Simulation summary

Task: estimate the PBEsol ΔSCF on r2SCAN geometries result for an Al atom (bonded to 4 O at 1.73 to 1.98 Å; 2.1 Å from the defect's centre; 3.6 Å into the amorphous Al2O3 from the electrode's outer plane) at an O vacancy (2.1 Å into the amorphous Al2O3 from the electrode's outer plane) in a stack of TiN(001)/a-Al$_{2}$O$_{3}$/TiN(001) stack with 5.2 extra O atoms per nm² (remark: atoms' shifts narrowly missed their lab check; one small model of the interface; the stack has a lower, rebuilt form; the frozen core made Al's shifts 12% off in test molecules).
Answer: defect-induced shift in the Al 2p binding energy of the same atom 0.88 eV, Al 2p core-level shift in the initial-state approximation, with respect to the same atom in the absence of the defect 1.06 eV and final-state contribution to the Al 2p core-level shift relative to the same atom without the defect -0.18 eV

Task: estimate the r2SCAN+rVV10 result for cubic zinc-blende GaN with 8.33% of the cations substituted by Be and 8.33% by Ge (no applied stress, one SQS realization with cell contents Ga$_{40}$Be$_{4}$Ge$_{4}$N$_{48}$).
Answer: average Bader charge of Ga 1.65 e, average Bader charge of Ge 2.05 e, average Bader charge of Be 1.73 e and average Bader charge of N -1.69 e

Task: estimate the LC-ωPBE-D3(BJ)/SMD//B3LYP-D4 result for the Hf-O bond-breaking step in wet etching of HfO$_{2}$ (modeled by the Hf(OH)$_{3}$-OHf(OH)$_{3}$ cluster) by liquid water (+4 explicit H2O, pure H2O, hydrolysis) (remark: this method missed its lab check; includes the metal's uptake of water; the metal may hold too few waters; forms with a further bridge, which can be much lower, were left out).
Answer: Gibbs free energy of association of the separated reactants into the reactant complex at 25 °C -116.4 kJ mol⁻¹, relative Gibbs free energy of the Hf–O cleavage TS at 25 °C (separated reactants = 0) -56.9 kJ mol⁻¹ and ΔG of the product complex vs. separated reactants (25 °C) -89.5 kJ mol⁻¹

Task: estimate the rev-vdW-DF2 result for the reaction Mo((CH3)3CN)2* → Mo((CH3)3CN)* + (CH3)3CN* on Mo/Si-terminated tetragonal MoSi2(110).
Answer: d(Mo–N) at the transition state for the bond being cleaved 2.89 Å, ν‡ (magnitude of the imaginary frequency, fixed slab) 239 cm-1, Q$_{ads}$^TS (Bader, net) -1.52 e and change in forward activation energy on including zero-point energy -0.06 eV

Q: What does DD-RSH-CAM give for Cr on Zr's site in PbZrO3 (Pbam) (remark: this charge state isn't settled)?
A: The closest chromium–oxygen distance, charge state -4 is 1.96 Å and the displacement of Cr from the lattice site in charge state -4 is 0.81 Å.

Q: What does r2SCAN+rVV10 give for the reaction Ge-Se + NH3 → Ge-NH2 + H-Se of one molecule with one Ge-Se bond in a-GeSe (for one 2.51 Å Ge–Se bond selected for low product energy, attacked Ge coordinated by 3 Se, leaving Se by 2 Ge, Ge–Se–Ge angle 101°) (remark: this method missed its lab check on reaction energies; a learned potential made the glass; other bonds change too; the attacked bond doesn't fully break)?
A: The reaction Gibbs energy at 25 °C and 1 bar partial pressure of each gas is 1.05 eV, the reaction Gibbs energy at 400 °C and 1 bar partial pressure of each gas is 1.65 eV and the reaction Gibbs energy at 900 °C and 1 bar partial pressure of each gas is 2.39 eV.

Q: What does r2SCAN+rVV10 give for Al/W co-doped tetragonal HfO$_{2}$ (P42/nmc) with 6.25% Al and 3.12% W on the cation sites (no applied stress, one SQS realization with cell contents Hf$_{29}$Al$_{2}$WO$_{64}$) (remark: not checked against measurements; the tetragonal cell is distorted, and is tetragonal only on average)?
A: The pseudocubic short-axis length is 5.029 Å, the intermediate pseudocubic lattice parameter is 5.050 Å and the largest pseudocubic lattice parameter is 5.208 Å.

Task: estimate the rev-vdW-DF2 result for Si$_{2}$H$_{6}$ on CO-covered, Si-terminated Mo$_{3}$Si(110) (CO coverage 3.0 nm⁻²) (periodic surface cell of 1.35 square nanometres) (remark: this method missed its lab check on clean surfaces; an adsorbate has partly split).
Answer: adsorption energy, with more negative values meaning stronger binding -1.72 eV and change in adsorbate binding energy from the clean surface (positive = weakened, negative = strengthened) 0.00 eV

Q: What does RPBE on rescaled r2SCAN geometries give for an added carbon atom in amorphous WN (single periodic cell, energetically preferred site, surrounded by W at 2.01, 2.01, 2.22, 2.22, 2.31 Å, static energies without ZPE) (remark: not checked against measurements; a most stable site has a host atom moved to another place, and a lower one may have been missed; a learned potential made the glass)?
A: The E$_{s}$ at the most stable site per atom (diamond reference) is 0.21 eV.

Q: What does DFT-r2SCAN give for an O atom (bonded to 1 In, 1 Ga and 1 Zn; 3.09 Å from the defect) at an O vacancy holding one H (charge +1; as H on metal; the missing O was bonded to 1 Ga and 3 Zn; nearest metals Zn at 1.8 Å, Zn at 2.0 Å, Zn at 2.3 Å, Ga at 2.9 Å and Zn at 3.4 Å) in amorphous In-Ga-Zn oxide (In:Ga:Zn = 2:1:3) (remark: not checked against measurements; a learned potential made the glass; without the cell's charged background, about 0.2 eV higher per unit of positive charge; with the core hole its sign may differ)?
A: The initial-state oxygen 1s core-electron binding energy minus its mean value in the film without defects is 0.07 eV and the initial-state O 1s core-level shift (CLS) from the same atom's binding energy in the pristine structure is -0.03 eV.

Task: estimate the rev-vdW-DF2//r2SCAN+rVV10 result for the reaction GeH3(g) + H* → GeH4(g) (abstraction by a radical) at a surface Ge atom on H-covered Ge(110) (1.36 nm² cell) (remark: not checked against measurements).
Answer: reaction energy ΔE, separated reactants → separated products -0.68 eV, energy of reaction from isolated reactants to adsorbed products, before any product desorbs -0.84 eV and energy required to desorb the gaseous product 0.16 eV

Task: estimate the HISS result for an N dangling bond (backed by two Si) near the interface of Si2N2O on Si(001) (0.9 Å into the amorphous Si2N2O from interface 1, total charge +1, reaction: N-H → bare N + H in a nearby bond) (remark: one path at one site in one model; an end point may not be fully relaxed; not checked against measurements).
Answer: E$_{TS}$ relative to neutral passivated site + hole at Si VBM 2.64 eV